Calculated properties

r²SCAN-L run on tetragonal Pd9Au2Ag [P4/mmm], neutral nitrogen interstitial defect, simulation box of 24 atoms finished: N(E) within ~0.4 eV of E_F = 1.041 states/eV per atom